Calculations on holes in Pb$_{5}$Zr$_{3}$Ti$_{2}$O$_{15}$ (space group Cmm2) with r²SCAN + SOC yield a S at carrier concentration 1e+18 cm⁻³ and T = 600 K of 584 uV/K, a S at carrier concentration 1e+19 cm⁻³ and T = 600 K of 387 uV/K, a S at carrier concentration 1e+20 cm⁻³ and T = 600 K of 199 uV/K and a S at carrier concentration 1e+21 cm⁻³ and T = 600 K of 62 uV/K. With HSE06 + SOC, we obtain for electrons in Mg$_{2}$Cd$_{3}$Se$_{5}$ (space group I$\bar{4}$m2) a S at carrier concentration 1e+18 cm⁻³ and T = 600 K of -351 uV/K, a S at carrier concentration 1e+19 cm⁻³ and T = 600 K of -167 uV/K and a S at carrier concentration 1e+20 cm⁻³ and T = 600 K of -50 uV/K.